| Formula | Space group | Theory | Density [g/cm³] |
|---|---|---|---|
| WTiLi2O6 | No. 146 | PBEsol | 5.69 |